Within r2SCAN+rVV10, lone manganese atom on a free-standing one-layer 1H-WS₂ membrane with a top-side S vacancy dimer (adatom site after deposition from below) is found to have a QB(Mn) of 0.79 e, a Hirshfeld spin moment of Mn of 5.32 μ_B, a total magnetic moment of 5 μ_B, a shortest Mn-S distance of 2.49 angstrom and a shortest Mn-W distance of 3.17 angstrom.
one Mn atom on free-standing pristine monolayer 1H-MoSe2 (where it lands) was studied in r2SCAN+rVV10, where its QB(Mn) equals 0.70 e, its Hirshfeld spin moment of Mn equals 5.31 μ_B, its total magnetic moment equals 5 μ_B and its shortest Mn-Se distance equals 2.61 angstrom.